DFT results

DFT-r2SCAN predicts that Ag4HgI6 (Cc) has a mean atomic volume of 37 A^3/atom. DFT-r2SCAN predicts that Ga2GeO5 (P-1) has a density ρ of 5.74 g/cm³, a formation energy ΔE_cp relative to the most competing phases of 12 meV/atom and a cohesive energy per atom of 4.94 eV atom⁻¹. Measurements on Ga2GeO5 (Pnnm) find a density of 4.98 g/cm³. DFT-r2SCAN gives CaSi2O5 (P-1) a lattice thermal conductivity along the a axis at room temperature from the Boltzmann transport equation with r2SCAN of 4.79 W/mK, a κ_L along b at room temperature (r2SCAN, phonon BTE) of 8.78 W/mK, a c-axis κ_lat at room temperature from first-principles Boltzmann transport (r²SCAN) of 6.69 W/mK, a thermal-conductivity-weighted median phonon mean free path at room temperature from r2SCAN BTE calculations of 37.1 nm, an isotope-pure κ_ph at room temperature, averaged over directions (BTE, r2SCAN) of 6.76 W/mK and a four-phonon (4ph) share of scattering among the phonons responsible for heat transport at room temperature from the Peierls–Boltzmann equation in r2SCAN of 5.0 %. DFT-r2SCAN predicts that inverse perovskite La3SnN has a principal plasma energy ratio ħω_p,mid/ħω_p,max of 1, a flat-surface absorptance averaged over the solar spectrum of 51 %, a visible light transmission (VLT) at 200 nm film thickness of 0.00 %, a plasmonic quality factor −ε_1/ε_2 at 555 nm of 0.00, a reflectivity at 555 nm of 44 % and a reflectance difference between polarizations at 555 nm of 0 points. DFT-r2SCAN predicts that CuAsTe (Pnma) has a B_0 of 60 GPa. time-dependent r2SCAN predicts that NiV4S8 (C2/m) has an energy loss at the strongest EEL peak by time-dependent density functional theory of 22.7 eV. HSE06+D3 gives ReTe2 (P-1) a formation energy from the elements of -0.2 eV atom⁻¹. DFT-r2SCAN gives FeAlSi (P4mm) a mean atomic volume of 14 A^3/atom. DFT-r2SCAN gives SrPtIn (Pnma) a B_0 of 70 GPa. r2SCAN+rVV10 gives AgCd2GaSe2S2 (Cm) a density ρ of 5.26 g/cm³, a formation energy ΔE_cp relative to the most competing phases of 84 meV/atom and a cohesive energy per atom of 3.14 eV atom⁻¹. DFT-r2SCAN gives CdZnGe2P4 (I-4) a mean atomic volume of 21 A^3/atom. DFT-r2SCAN gives the (110) surface of ZnAlON (Pmc21) a specific surface energy of 1.8 J/m2. DFT-r2SCAN gives HfZnGa (P-6m2) a B_0 of 128 GPa. r2SCAN+rVV10 predicts that Li2MgBr4 (Cmmm) has a mean atomic volume of 23 A^3/atom. DFT-r2SCAN gives ullmannite-type BiIrSe a mean atomic volume of 21 A^3/atom. TASK predicts that SrCu2S2 (I41/amd) has an excess of the minimum direct energy gap over E_g (DFT, TASK functional) of 0.00 eV. r2SCAN+U gives Ba2CaCuV2F14 (C2/c) a G of 29 GPa and a Young's modulus of 75 GPa. r2SCAN+U gives FeSb3(PO4)6 (R3) a lowest optical phonon frequency of 76 1/cm. DFT-r2SCAN predicts that TeSO5 (P-1) has a total magnetic moment per atom of 0.0 μB/atom. r2SCAN+rVV10 predicts that ordered Hf0.5Ti0.5Se2 (P2/m) has a total magnetic moment per atom of 0.0 μB/atom. DFT-PBEsol gives spinel zinc gallium oxide a formation energy from the elements of -1.9 eV atom⁻¹. DFT-PBEsol gives a (111) slab of cobalt digermanide (CoGe2) (Cmce) (non-spin-polarized) a specific surface energy of 1.3 J/m2. HSE06 with independent particles, at long wavelengths gives TlMoF4 (C2/c) a zero-frequency IPA birefringence from the HSE06 band structure of 0.037 and a long-wavelength refractive index (HSE06-IPA) of 1.74. perturbation theory (r2SCAN) gives ordered Ga0.875Al0.125Sb (F-43m) an ε_∞ used in AMSET of 14.4.